| Crystal | Space group | System | Theory | Remark | Result |
|---|---|---|---|---|---|
| cubic diamond (C) | - | Feᵢ defect, neutral, 2 unpaired electrons, 1e20 defects/cm³ | PBEsol (partly with r²SCAN force constants) + T-matrix and Boltzmann transport | the same calculation in r2SCAN missed its lab check; leaves out scattering by the defect's spin or reorientation; from a small supercell, whose images affect the defect strongly | lattice thermal conductivity at 300 K with a boundary scattering length of 20 nm 55.0 W/m-K; lattice thermal conductivity at 300 K with a boundary scattering length of 100 nm 119 W/m-K; lattice thermal conductivity at 300 K with a boundary scattering length of 1000 nm 190 W/m-K |
| GaInZnO₄ | R3m | Y(Ga) defect, ordered model, neutral, 1e20 defects/cm³, averaged over directions | HSE06 (partly with r²SCAN force constants) + T-matrix and Boltzmann transport | the same calculation in r2SCAN missed its lab check; the real, disordered material conducts heat much less well | lattice thermal conductivity at 300 K with a boundary scattering length of 20 nm 5.39 W/m-K; lattice thermal conductivity at 300 K with a boundary scattering length of 100 nm 9.47 W/m-K; lattice thermal conductivity at 300 K with a boundary scattering length of 1000 nm 16.1 W/m-K |
| zinc-blende GeSi | F-43m | Sn on Ge's site, ordered model, neutral | r²SCAN + T-matrix and Boltzmann transport | this method missed its lab check; the real, disordered material conducts heat much less well | lattice heat conductivity for 1 × 10¹⁷ defects per cubic centimetre at 300 K 128 W/m-K; k_L (300 K, defect conc. 1e18 cm⁻³) 126 W/m-K; lattice thermal conductivity κ_l (300 K, 1e19 defects/cm³) 113 W/m-K; k_ph (300 K, defect conc. 1e20 cm⁻³) 71.2 W/m-K; lattice part of the thermal conductivity at 300 K with 1 × 10²¹ defects per cm³ 30.3 W/m-K |
| MgO | Fm-3m | interstitial Zn, charge +2, no free-carrier scattering, 1e20 defects/cm³ | r²SCAN + T-matrix and Boltzmann transport | this method missed its lab check on dopants that give free carriers; the defect's scattering is probably a little low | lattice thermal conductivity at 300 K with a boundary scattering length of 20 nm 13.9 W/m-K; lattice thermal conductivity at 300 K with a boundary scattering length of 100 nm 20.0 W/m-K; lattice thermal conductivity at 300 K with a boundary scattering length of 1000 nm 25.0 W/m-K |
| 4H-SiC | P63mc | Pb on Si's site, 4H polytype, hexagonal (h) Si site, neutral, 1e20 defects/cm³, averaged over directions | HSE06 (partly with r²SCAN force constants) + T-matrix and Boltzmann transport | the same calculation in r2SCAN missed its lab check; from a small supercell, whose images affect the defect strongly | lattice thermal conductivity at 300 K with defect scattering from the mass difference only 139 W/m-K; lattice thermal conductivity at 300 K with defect scattering from force-constant changes only 347 W/m-K |
| GaAs | - | P(As) defect, neutral, 1e20 defects/cm³ | PBEsol (partly with r²SCAN force constants) + T-matrix and Boltzmann transport | the same calculation in r2SCAN missed its lab check | lattice thermal conductivity at 300 K with a boundary scattering length of 20 nm 5.77 W/m-K; lattice thermal conductivity at 300 K with a boundary scattering length of 100 nm 12.3 W/m-K; lattice thermal conductivity at 300 K with a boundary scattering length of 1000 nm 23.0 W/m-K |
| α-Ga₂O₃ | R3̄c | F(O) defect, charge +1, no free-carrier scattering, 1e20 defects/cm³, averaged over directions | r²SCAN + T-matrix and Boltzmann transport | this method missed its lab check on dopants that give free carriers | lattice thermal conductivity at 300 K with defect scattering from the mass difference only 16.3 W/m-K |
| wurtzite AlN | P63mc | Ti on Al's site, neutral, 1 unpaired electron, 1e20 defects/cm³, averaged over directions | PBEsol (partly with r²SCAN force constants) + T-matrix and Boltzmann transport | the same calculation in r2SCAN missed its lab check; leaves out scattering by the defect's spin or reorientation; the force constants are rough; sensitive to a small gap between the defect's levels | lattice thermal conductivity at 300 K with defect scattering from the mass difference only 236 W/m-K; lattice thermal conductivity at 300 K with defect scattering from force-constant changes only 167 W/m-K |
| corundum (Al₂O₃) | - | Sc(Al) defect, neutral, averaged over directions | r²SCAN + T-matrix and Boltzmann transport | this method missed its lab check | lattice heat conductivity for 1 × 10¹⁷ defects per cubic centimetre at 300 K 39.5 W/m-K; k_L (300 K, defect conc. 1e18 cm⁻³) 39.4 W/m-K; lattice thermal conductivity κ_l (300 K, 1e19 defects/cm³) 38.8 W/m-K; k_ph (300 K, defect conc. 1e20 cm⁻³) 34.6 W/m-K; lattice part of the thermal conductivity at 300 K with 1 × 10²¹ defects per cm³ 22.7 W/m-K |
| wurtzite GaN | P63mc | Zr on Ga's site, charge +1, no free-carrier scattering, 1e20 defects/cm³, averaged over directions | PBEsol (partly with r²SCAN force constants) + T-matrix and Boltzmann transport | the same calculation in r2SCAN missed its lab check on dopants that give free carriers; the defect's scattering is probably a little low; from a small supercell, whose images affect the defect strongly | lattice thermal conductivity at 300 K with a boundary scattering length of 20 nm 17.8 W/m-K; lattice thermal conductivity at 300 K with a boundary scattering length of 100 nm 43.6 W/m-K; lattice thermal conductivity at 300 K with a boundary scattering length of 1000 nm 87.8 W/m-K |
| β-Si3N4 | P63/m | Mn on Si's site, charge -2, 5 unpaired electrons, no free-carrier scattering, averaged over directions | HSE06 (partly with r²SCAN force constants) + T-matrix and Boltzmann transport | the same calculation in r2SCAN missed its lab check on dopants that give free carriers; the defect's scattering is probably a little low; leaves out scattering by the defect's spin or reorientation; may not be converged in the phonon mesh; rough, as it's largely extrapolated to long waves; this method makes the pure crystal's conductivity far too high | lattice part of the thermal conductivity at 300 K with 1 × 10²¹ defects per cm³ 28.6 W/m-K |
| bromellite (BeO) | - | S(O) defect, neutral, 1e20 defects/cm³ | PBEsol (partly with r²SCAN force constants) + T-matrix and Boltzmann transport | the same calculation in r2SCAN missed its lab check | phonon thermal conductivity normal to the c-axis at 300 K 216 W/m-K; lattice thermal conductivity along the c axis at 300 K 230 W/m-K |
| diamond cubic Si | Fd-3m | Sn on Si's site, neutral, 1e20 defects/cm³ | PBEsol (partly with r²SCAN force constants) + T-matrix and Boltzmann transport | the same calculation in r2SCAN missed its lab check | lattice thermal conductivity at 300 K with a boundary scattering length of 20 nm 12.1 W/m-K; lattice thermal conductivity at 300 K with a boundary scattering length of 100 nm 22.7 W/m-K; lattice thermal conductivity at 300 K with a boundary scattering length of 1000 nm 34.8 W/m-K |
| zincite (ZnO) | - | B substitutional on Zn, charge state +1, free-carrier scattering neglected, directionally averaged | PBEsol (partly with r²SCAN force constants) + T-matrix and Boltzmann transport | the same calculation in r2SCAN missed its lab check on dopants that give free carriers; the defect's scattering is probably a little low | lattice heat conductivity for 1 × 10¹⁷ defects per cubic centimetre at 300 K 46.4 W/m-K; k_L (300 K, defect conc. 1e18 cm⁻³) 46.2 W/m-K; lattice thermal conductivity κ_l (300 K, 1e19 defects/cm³) 44.6 W/m-K; k_ph (300 K, defect conc. 1e20 cm⁻³) 34.6 W/m-K; lattice part of the thermal conductivity at 300 K with 1 × 10²¹ defects per cm³ 15.0 W/m-K |
| zinc-blende BN | - | Niᵢ defect, neutral, 1e20 defects/cm³ | PBEsol (partly with r²SCAN force constants) + T-matrix and Boltzmann transport | the same calculation in r2SCAN missed its lab check; rough, as a distortion around the defect is nearly unstable | κ_L (300 K, massless defect, IFC perturbation only) 247 W/m-K |
| bixbyite In₂O₃ | - | As(In) defect, S6-symmetric In site, charge +2, no free-carrier scattering, 1e20 defects/cm³ | PBEsol (partly with r²SCAN force constants) + T-matrix and Boltzmann transport | the same calculation in r2SCAN missed its lab check on dopants that give free carriers | lattice thermal conductivity at 300 K with defect scattering from the mass difference only 12.6 W/m-K |
| GaP | - | Mgᵢ defect, charge +2, no free-carrier scattering, 1e20 defects/cm³ | r²SCAN + T-matrix and Boltzmann transport | this method missed its lab check on dopants that give free carriers; the defect's scattering is probably a little low | κ_L (300 K, massless defect, IFC perturbation only) 64.1 W/m-K |
| Ge | - | Siᵢ defect, neutral, 1e20 defects/cm³ | r²SCAN + T-matrix and Boltzmann transport | this method missed its lab check | κ_L (300 K, massless defect, IFC perturbation only) 30.2 W/m-K |
| zinc-blende AlAs | F-43m | Ge on Al's site, charge +1, no free-carrier scattering, 1e20 defects/cm³ | HSE06 (partly with r²SCAN force constants) + T-matrix and Boltzmann transport | the same calculation in r2SCAN missed its lab check on dopants that give free carriers; the defect's scattering is probably a little low | lattice thermal conductivity at 300 K with a boundary scattering length of 20 nm 8.41 W/m-K; lattice thermal conductivity at 300 K with a boundary scattering length of 100 nm 20.9 W/m-K; lattice thermal conductivity at 300 K with a boundary scattering length of 1000 nm 42.5 W/m-K |